gaseous Mo(vinyl)F5, name: pentafluoro(vinyl)molybdenum | binary-encounter-Bethe (BEB) theory on Hartree-Fock orbitals with an ωB97M-V threshold (remark: not checked against measurements; Hartree-Fock's electronic state may differ from DFT's) | Maxwellian EII rate coefficient at kT_e = 2 eV 7.2e-17 m³/s | Maxwellian EII rate coefficient at kT_e = 3 eV 7.8e-16 m³/s | Maxwellian EII rate coefficient at kT_e = 5 eV 7.1e-15 m³/s | Maxwellian EII rate coefficient at kT_e = 10 eV 5.2e-14 m³/s